DFT results

formula; case; theory; remark; quadrupole coupling C_Q of ¹⁷O [MHz]
amorphous In-Ga-Zn-O (In:Ga:Zn = 2:3:1); O atom (bonded to 1 Ga and 3 Zn at 1.88 to 2.07 Å), defect-free, quenched sample 5; LAK on r2SCAN geometries; "such values missed their lab check; a learned potential made the glass"; -1.88